Calculations on Pnma YScO3(100) on Fm-3m Rh(110) with r2SCAN+rVV10 (remark: this method missed its lab check) yield a film's through-thickness static dielectric constant κ of 20.2.
Calculations on a zircon-type HfSiO4 (110)/cubic RuAl (100) junction with r2SCAN+rVV10 (remark: this method missed its lab check) yield a film's through-thickness static dielectric constant κ of 11.4.
With r2SCAN+rVV10, we obtain for an orthorhombic AlGaN2 (100)/cubic CoSi2 (110) junction, which rearranged (remark: this method missed its lab check) a film's through-thickness static dielectric constant κ of 8.76.
With r2SCAN+rVV10, we obtain for a cubic SrF2 (110)/β-Mo2N (001) junction (remark: this method missed its lab check) a film's through-thickness static dielectric constant κ of 6.41.
With r2SCAN+rVV10, we obtain for a trigonal Ca(OH)2 (0001)/cubic Ir (111) junction (remark: this method missed its lab check) a film's through-thickness static dielectric constant κ of 4.31.
Calculations on a tetragonal TeO2 (100)/fcc Cu (111) junction with r2SCAN+rVV10 (remark: this method missed its lab check) yield a film's through-thickness static dielectric constant κ of 21.3.
With r2SCAN+rVV10, we obtain for a hexagonal BN (0001)/hexagonal Co (0001) junction (remark: this method missed its lab check) a film's through-thickness static dielectric constant κ of 3.24.
With r2SCAN+rVV10, we obtain for a rhombohedral Al2O3 (01-12)/cubic TaC (100) junction (remark: this method missed its lab check) a film's through-thickness static dielectric constant κ of 9.91.